Calculated properties

Sr2RuMnO6 in I4/m by PBE+U -> magnetization M 0.13 Bohr magnetons per atom
neodymium palladium silicide NdPd2Si2 in #139, biaxial ε∥ = +2.4%, (001) plane by r2SCAN -> magnetization M 0.66 Bohr magnetons per atom